zinc-blende BeSe (F-43m), +2.4% uniaxial strain along [110]; DFT (PBEsol); longitudinal speed of sound in a polycrystal 5.848 km/s; transverse speed of sound in a polycrystal 3.513 km/s; elastic Debye temperature 449.1 K
Cr3Si-type V₃As; DFT (PBEsol); longitudinal speed of sound in a polycrystal 7.058 km/s; transverse speed of sound in a polycrystal 3.971 km/s; elastic Debye temperature 562.7 K
WNbMo2 (Fm-3m); MACE-MPA-0 (machine-learned potential); longitudinal speed of sound in a polycrystal 6.365 km/s; transverse speed of sound in a polycrystal 3.213 km/s; elastic Debye temperature 422.2 K
potassium magnesium hydride (No. 221); PET-OMAD-S (machine-learned potential); longitudinal speed of sound in a polycrystal 6.667 km/s; transverse speed of sound in a polycrystal 4.262 km/s; elastic Debye temperature 599.4 K
zinc blende ZnO, -3% [111] uniaxial strain; DFT (PBEsol); longitudinal speed of sound in a polycrystal 5.916 km/s; transverse speed of sound in a polycrystal 2.546 km/s; elastic Debye temperature 377.9 K; vs expt.: unstrained ZnO (P63mc): longitudinal speed of sound = 6.33 km/s, transverse speed of sound = 2868 m/s (ceramic, conventionally sintered, extrapolated to zero porosity, ultrasonic velocity); unstrained ZnO (wurtzite, P63mc): Debye temperature = 415.8 K (single crystal, 293 K, from elastic constants, ultrasonic pulse)
Ti₃SiRu₄ (No. 229); DFT (PBEsol); longitudinal speed of sound in a polycrystal 6.898 km/s; transverse speed of sound in a polycrystal 3.811 km/s; elastic Debye temperature 530.1 K
zinc-blende BP (F-43m), at 20 GPa; PET-OMAD-S (machine-learned potential); longitudinal speed of sound in a polycrystal 11.44 km/s; transverse speed of sound in a polycrystal 6.676 km/s; elastic Debye temperature 1009 K; vs expt.: BP (zincblende, F-43m) at ambient pressure: Debye temperature = 1025 K
PtZrGe (No. 216); MACE-MPA-0 (machine-learned potential); longitudinal speed of sound in a polycrystal 4.878 km/s; transverse speed of sound in a polycrystal 2.357 km/s; elastic Debye temperature 291.4 K
InAlN2 (P3m1), -3.6% biaxial strain in the (10-10) plane; DFT (PBEsol); longitudinal speed of sound in a polycrystal 7.091 km/s; transverse speed of sound in a polycrystal 3.515 km/s; elastic Debye temperature 507.9 K
Al₃Rh₂Ru (No. 164); DFT (PBEsol); longitudinal speed of sound in a polycrystal 6.870 km/s; transverse speed of sound in a polycrystal 3.937 km/s; elastic Debye temperature 552.6 K
wurtzite Si₀.₅Ge₀.₅, (0001) biaxial strain, ε = -0.8%; DFT (PBEsol); longitudinal speed of sound in a polycrystal 6.389 km/s; transverse speed of sound in a polycrystal 3.801 km/s; elastic Debye temperature 454.9 K
AlAu₂Hf (No. 225); PET-OMAD-S (machine-learned potential); longitudinal speed of sound in a polycrystal 3.482 km/s; transverse speed of sound in a polycrystal 1.202 km/s; elastic Debye temperature 156.8 K